Calculated properties

Se4 Te2 Zr3, two-dimensional crystal by r2SCAN+SOC → electron affinity 5.00 eV
Au1 Ba2 N1 in R-3m, (11-20) slab, slab thickness = 10.0 Å by WC → electron affinity 1.76 eV
As1 Ga3 N1 P1 in Imm2, (0 1 0) slab, slab thickness = 3.7 Å by mBEEF → electron affinity 4.21 eV
Ge2 Se2 Sn1 Te1 in Cmc2$_{1}$, (1 1 0) slab, slab thickness = 11.4 Å by HSEsol → electron affinity 3.56 eV
Au4 Si1, (110) slab, approx. thickness 8 Å, Cu instead of the outermost Au by HSE06 → electron affinity 4.53 eV
Cd2 Mg1 Te3 in Cmc2$_{1}$, (1 1 0) slab, slab thickness = 4.5 Å by r2SCAN → electron affinity 3.05 eV
Li1 Na1 Te1 in P4/nmm, (1 0 0) slab, slab thickness = 9.0 Å by HSE06 → electron affinity 2.22 eV
As1 S2 in C2, two-dimensional crystal, 3L by r2SCAN+D3(BJ) → electron affinity 3.66 eV
zinc-blende ZnPo, (1 1 0) slab, slab thickness = 20.0 Å by mBEEF → electron affinity 4.53 eV
Ba2 F1 In1 O3 in P4/nmm, (1 0 0) slab, slab thickness = 8.3 Å by optPBE-vdW → electron affinity 2.92 eV
N3 Sc2 Y1 in P4/nmm, (1 0 0) slab, slab thickness = 9.8 Å by r2SCAN → electron affinity 2.32 eV
MgZn3O4 in Cmcm, (010) surface, 7.8 Å film by vdW-DF2 → electron affinity 4.86 eV